Task: estimate the r2SCAN+rVV10 result for Ge3SSe5 in P3m1.
Answer: formation energy -0.19 eV/atom

Q: What does HSE06 give for ReMnSrBa2O8 in R3m, rhombohedral?
A: The formation energy is -2.14 eV/atom.